First-principles data

According to r2SCAN, SrLaAlTiO6 [P4bm] has a volume per atom of 11.4 Å^3/atom.

At the r2SCAN level, ZnIn2SiAs4 [I-4, #82] shows a signed distance to the hull of all other phases (positive above) of 15 meV atom⁻¹.

At the r2SCAN+rVV10 level, Al2CrSe4 [C2/m, #12] shows an exfoliation energy of 15.3 meV Å⁻².

At the the study of adsorption in HSE06+D4 (starting from r2SCAN's structures) level, the (110) surface of Mg3Cr2F12 [P-421m] shows a HSE06-D4 adsorption energy of CO of -1.18 eV.

At the r2SCAN+rVV10 level, MgAl2Te4(001) surface [I-42m, #121] (remark: may be polar) shows an E_surf of 0.75 J/m².

According to r2SCAN, AlGe2 [I41/amd] has a ΔE_f of 0.13 eV atom⁻¹.

At the r2SCAN level, Y3ZrN4 [Pm-3m] shows a ΔE_f of -1.93 eV atom⁻¹.

According to a learned potential, on a structure that the potential relaxed and DFT didn't, Ag2Y6As3Te6 [P-31m, #162] has a mean atomic volume of the structure optimised with a machine-learned potential and not with DFT of 27.96 Å^3/atom, a MLIP formation energy (MLIP-relaxed structure, no DFT relaxation) of -1.310 eV atom⁻¹ and a ΔE_MLIP vs. competing phases (MLIP-relaxed, not DFT-relaxed) of 110 meV atom⁻¹.

According to HSE06, Be5TeS4 [P21] has a ΔE_f of -1.00 eV atom⁻¹.

At the r2SCAN level, ZnAl3(110) surface [Pm-3m, #221] shows an E_surf of 0.96 J/m².

At the r2SCAN+rVV10 level, Ta37As5Se12 [P4mm, #99] shows a ρ of 13.56 g/cc, a cohesive energy of 7.05 eV atom⁻¹ and a density of states at the Fermi level of 0.433 per eV per atom.

At the r2SCAN+rVV10 level, NaNbSe2(0001) surface [P63/mmc, #194] shows a valence band maximum below the vacuum level of 1.99 eV.

According to r2SCAN+rVV10, Zr3S4 [Cmmm] has a ρ of 4.90 g/cc, a signed distance to the hull of all other phases (positive above) of 55 meV atom⁻¹, a cohesive energy of 6.16 eV atom⁻¹ and a density of states at the Fermi level of 0.47 per eV per atom.

At the r2SCAN+rVV10 level, K4LiIrSn9 [I4mm, #107] shows a net magnetization of 0.00 μB per atom.

According to HSE06, GaAsS4 [I-4, #82] has a calculated smallest direct band-gap energy E_g,dir of 3.22 eV.

According to r2SCAN+rVV10, ZnGa2SiAs4 [P-42m, #111] has a calculated band-gap energy of 0.65 eV.

At the r2SCAN level, Mg3Pt4Au2Ga2Bi [I4/mmm, #139] shows a shear modulus μ of 38 GPa and a Young's modulus E of 102 GPa.

At the r2SCAN level, NaY2Al7C7 [R3m, #160] shows a calculated band-gap energy of 0.46 eV.

At the HSE06, as a correction to r2SCAN+rVV10 level, Hg3Al2Sn6I16Cl8(001) surface [P-1, #2] shows an ionization energy I from DFT-HSE06 of 8.11 eV.

At the r2SCAN+rVV10 level, LiZnBe2AlS5 [Cmc21, #36] shows a volume per atom of 17.3 Å^3/atom.

According to r2SCAN, TaW3N6(11-24) surface [P63/mcm, #193] has a work function Φ of 4.88 eV.

At the r2SCAN level, Hf3O3N2(110) surface [Cmc21, #36] shows a valence band maximum below the vacuum level of 5.53 eV.

According to r2SCAN+rVV10, Tl4SeCl2(312) surface [I-42d, #122] has an E_surf of 0.32 J/m².

According to r2SCANh, Mn11GaGe11O33(BO3) [P1, #1] has a ΔE_f of -1.97 eV atom⁻¹.